Ge$_{3}$S$_{2}$Se [No. 11], P replacing S (PS) (site 2 of 2), substitution level 1/8 / MS0 (remark: doubtful: it includes the strain energy of another functional's geometry) / energy of substitution 0.8 eV
β-YPS [No. 12], Ti replacing Si (TiSi), substitution level 1/6 / hybrid DFT (HSE06) / energy of substitution -0.5 eV